{"compound": "the gas-phase abstraction W(CH3)6 + CH3 → W(CH2)(CH3)5 + CH4", "method": "PBE0-D3(BJ)//ωB97X-D3(BJ)", "remark": "the same calculation in ωB97M-V missed its lab check on transition metals' reaction enthalpies; a species has a lower, rearranged form", "enthalpy change from reactants to products at 298 K [kJ mol⁻¹]": -35.2}
{"compound": "gas-phase protolysis Ni(CH2CHCH2)Cp + CH3C(O)OH → Ni(CH2CHCH2)(CH3C(O)O) + CpH", "method": "ωB97M-V//ωB97X-D3(BJ)", "remark": "this method missed its lab check on transition metals' reaction enthalpies", "enthalpy change from reactants to products at 298 K [kJ mol⁻¹]": 23.0, "ΔGr at 1 bar and 100 °C [kJ mol⁻¹]": 22.9, "ΔGr at 1 bar and 200 °C [kJ mol⁻¹]": 22.9, "ΔGr at 1 bar and 300 °C [kJ mol⁻¹]": 23.0, "ΔGr at 1 bar and 400 °C [kJ mol⁻¹]": 23.1}
{"compound": "gas-phase protolysis Pt(CH3)3Cp + HI → Pt(CH3)3I + CpH", "method": "r2SCAN-D4//ωB97X-D3(BJ)", "remark": "the same calculation in ωB97M-V missed its lab check on transition metals' reaction enthalpies", "enthalpy change from reactants to products at 298 K [kJ mol⁻¹]": 0.9}
{"compound": "protonolysis reaction Rh(NH₂)Cl₂(g) + NH₃(g) → Rh(NH₂)₂Cl(g) + HCl(g)", "method": "PW6B95-D3(BJ)//ωB97X-D3(BJ)", "remark": "the same calculation in ωB97M-V missed its lab check on transition metals' reaction enthalpies", "enthalpy change from reactants to products at 298 K [kJ mol⁻¹]": 36.7}
{"compound": "RuF₅ + GeH₃ → RuF₄ + GeH₃F (abstraction, gas phase)", "method": "r2SCAN-D4//ωB97X-D3(BJ)", "remark": "the same calculation in ωB97M-V missed its lab check on transition metals' reaction enthalpies", "enthalpy change from reactants to products at 298 K [kJ mol⁻¹]": -229.7}
{"compound": "the gas-phase oxygen transfer Cu(acac) + N2O → CuO(acac) + N2", "system": "acac: acetylacetonate", "method": "r2SCAN-D4//ωB97X-D3(BJ)", "remark": "the same calculation in ωB97M-V missed its lab check on transition metals' reaction enthalpies", "enthalpy change from reactants to products at 298 K [kJ mol⁻¹]": -79.2}
{"compound": "gas-phase formation of ScBr₂F and SiBrF₃ from ScBr₃ and SiF₄ via ligand exchange", "method": "PBE0-D3(BJ)//ωB97X-D3(BJ)", "remark": "not checked against measurements", "enthalpy change from reactants to products at 298 K [kJ mol⁻¹]": 43.3}
{"compound": "gas-phase reaction HfCpCl3 + HOSiH2OSiH2OH → Hf(OSiH2OSiH2OH)CpCl2 + HCl", "system": "second reactant: a molecular model of a pair of neighbouring silanols; surface modeled: silica", "method": "ωB97M-V//ωB97X-D3(BJ)", "remark": "not checked against measurements; the new group bends back onto the metal, which a surface may not allow", "enthalpy change from reactants to products at 298 K [kJ mol⁻¹]": -25.5, "ΔGr at 1 bar and 100 °C [kJ mol⁻¹]": 1.2}
{"compound": "protonolysis reaction MoOCl₃(g) + N₂H₄(g) → MoO(NH₂NH)Cl₂(g) + HCl(g)", "method": "PBE0-D3(BJ)//ωB97X-D3(BJ)", "remark": "the same calculation in ωB97M-V missed its lab check on transition metals' reaction enthalpies", "enthalpy change from reactants to products at 298 K [kJ mol⁻¹]": -28.9}
{"compound": "protonolysis reaction ZrClI₃(g) + HI(g) → ZrI₄(g) + HCl(g)", "method": "ωB97M-V//ωB97X-D3(BJ)", "remark": "this method missed its lab check on transition metals' reaction enthalpies", "enthalpy change from reactants to products at 298 K [kJ mol⁻¹]": 15.7, "ΔGr at 1 bar and 100 °C [kJ mol⁻¹]": 22.8, "ΔGr at 1 bar and 200 °C [kJ mol⁻¹]": 25.0, "ΔGr at 1 bar and 300 °C [kJ mol⁻¹]": 27.2, "ΔGr at 1 bar and 400 °C [kJ mol⁻¹]": 29.4}
{"compound": "reaction MoBr₄(g) + Si₂Cl₆(g) → Mo(SiCl₃)Br₃(g) + SiBrCl₃(g)", "method": "ωB97M-V//ωB97X-D3(BJ)", "remark": "not checked against measurements", "enthalpy change from reactants to products at 298 K [kJ mol⁻¹]": -12.0, "ΔGr at 1 bar and 100 °C [kJ mol⁻¹]": -15.3, "ΔGr at 1 bar and 200 °C [kJ mol⁻¹]": -16.5, "ΔGr at 1 bar and 300 °C [kJ mol⁻¹]": -17.7, "ΔGr at 1 bar and 400 °C [kJ mol⁻¹]": -19.0}
{"compound": "gas-phase oxidative addition Ir(hfac)(CO)2 + N2H4 → Ir(hfac)(NH2)2(CO)2", "system": "hfac: hexafluoroacetylacetonate", "method": "ωB97M-V//ωB97X-D3(BJ)", "remark": "this method missed its lab check on transition metals' reaction enthalpies", "enthalpy change from reactants to products at 298 K [kJ mol⁻¹]": -38.4, "ΔGr at 1 bar and 100 °C [kJ mol⁻¹]": 21.6, "ΔGr at 1 bar and 200 °C [kJ mol⁻¹]": 37.6, "ΔGr at 1 bar and 300 °C [kJ mol⁻¹]": 53.2, "ΔGr at 1 bar and 400 °C [kJ mol⁻¹]": 68.4}
{"compound": "gas-phase formation of Sc(C₂H₅)₃ and Zn(C₂H₅)Br from Sc(C₂H₅)₂Br and Zn(C₂H₅)₂ via ligand exchange", "method": "PW6B95-D3(BJ)//ωB97X-D3(BJ)", "remark": "not checked against measurements", "enthalpy change from reactants to products at 298 K [kJ mol⁻¹]": 65.6}
{"compound": "Ta(N(CH₃)₂)4(SiHCl₂) + HN(CH₃)₂ product channel of the gas-phase Ta(N(CH₃)₂)5 + SiH₂Cl₂ reaction", "method": "ωB97M-V//ωB97X-D3(BJ)", "remark": "not checked against measurements", "enthalpy change from reactants to products at 298 K [kJ mol⁻¹]": 43.8, "ΔGr at 1 bar and 100 °C [kJ mol⁻¹]": 39.7, "ΔGr at 1 bar and 200 °C [kJ mol⁻¹]": 39.4, "ΔGr at 1 bar and 300 °C [kJ mol⁻¹]": 39.2, "ΔGr at 1 bar and 400 °C [kJ mol⁻¹]": 39.2}
{"compound": "gas-phase protolysis Rh(EtCp)(chd) + HCOOH → Rh(HCOO)(chd) + EtCpH", "system": "EtCpH: 1-ethylcyclopentadiene, chd: 1,3-cyclohexadiene", "method": "ωB97M-V//ωB97X-D3(BJ)", "remark": "this method missed its lab check on transition metals' reaction enthalpies", "enthalpy change from reactants to products at 298 K [kJ mol⁻¹]": 95.0, "ΔGr at 1 bar and 100 °C [kJ mol⁻¹]": 86.7, "ΔGr at 1 bar and 200 °C [kJ mol⁻¹]": 84.5, "ΔGr at 1 bar and 300 °C [kJ mol⁻¹]": 82.4, "ΔGr at 1 bar and 400 °C [kJ mol⁻¹]": 80.3}
{"compound": "the gas-phase abstraction MoCp2Cl2 + SiCl3 → MoCp2Cl + SiCl4", "method": "PW6B95-D3(BJ)//ωB97X-D3(BJ)", "remark": "the same calculation in ωB97M-V missed its lab check on transition metals' reaction enthalpies", "enthalpy change from reactants to products at 298 K [kJ mol⁻¹]": -162.0}